First-principles data

reaction Ru(C2H5)Cp(CO)2* + O* → Ru(C2H4)Cp(CO)2* + OH* on Ru(0001) precovered with 5.0 O per nm², surface cell area 1.59 nm²
functional: RPBE//rev-vdW-DF2
activation energy relative to the separately adsorbed reactants: 2.03 eV

the reaction acac* + H2O* → Hacac* + OH* on Mo(111), Hacac: acetylacetone (enol), acac: acetylacetonate
functional: optB88-vdW//rev-vdW-DF2
remark: the same calculation in rev-vdW-DF2 missed its lab check
activation energy relative to the separately adsorbed reactants: 0.10 eV

surface reaction NH3(ads) + O(ads) → NH2(ads) + OH(ads) on Rh(111)
functional: r²SCAN+rVV10//rev-vdW-DF2
remark: the same calculation in rev-vdW-DF2 missed its lab check; a lower minimum lies just before the saddle; the slab's lower magnetic state isn't used
activation energy relative to the separately adsorbed reactants: 1.04 eV